1. (0001)-oriented α-Al2O3 with its surface hydroxylated to 15.3 bridging OH per nm², C atom (in a molecule with no bond to the surface; bonded to 3 H and C; one of 3 alike) of intact adsorbed dicobalt hexacarbonyl tert-butylacetylene, surface coverage 0.73 nm⁻²: HSE06 ΔSCF on r2SCAN+rVV10 geometries (remark: not checked against measurements) core-level C 1s binding-energy shift (relative to C bonded to 3 H and C in gaseous CCTBA) -0.97 eV
2. O vacancy with 2 N in place of 2 O beside it near the interface of amorphous HfO2 on amorphous In2O3, depth in a-In2O3 = 0.6 Å, relative to interface 1: HISS (remark: one site in one model; a metastable level in HSE06; the glass itself may hold the carrier; includes a wider rearrangement of the stack; an unsure charge correction; the same calculation in HSE06 missed its lab check) transition level above valence band of amorphous In2O3 (+6/+5) 2.20 eV
3. α-quartz SiO2(0001) surface with 9.7 geminal silanols/nm², band of the bend of OH bonded to Si (mixed with the rock of CH3 bonded to Si; the lower in wavenumber of 2 such; one mode per cell) at the reacting site after the step O-H* + SiMe3(NMe2) → O-SiMe3* + HNMe2, 1.4 nm² surface cell: rev-vdW-DF2 (remark: such values missed their lab check in r2SCAN+rVV10; the product may have lower forms) harmonic wavenumber 839 cm-1
4. Pmc21 MgZnO2 doped with 1.3×10^21 cm^-3 Nb on Zn sites (6.25% substitution), periodically doped ordered alloy, neutral impurities, r2SCAN cell parameters from before doping, excluding SOC: HSE06 on r2SCAN geometries (remark: not checked against measurements) Fermi level above the conduction band edge (undoped host with as many electrons in jellium) 1.144 eV